First-principles data

[HISS] BaAcO2Br (space group I4mm): calculated E_gap = 4.74 eV